Compound	Space group	System	Theory	Remark	Lowest stable charge [e]
rhombohedral Bi2Te3	R-3m	In on Bi's site	HSE06	a further charge may be stable; a charge may not be stable; this method missed its lab check	-2